At the LAK on r2SCAN geometries level, a Zn atom (bonded to 4 O at 1.91 to 1.99 Å) in amorphous InGaZnO4 of low density (4.75 g/cm³) (defect-free, quenched sample 6) (remark: such values missed their lab check; a learned potential made the glass; the sign means little, as η is near 1) shows a ⁶⁷Zn C_Q of 18.8 MHz.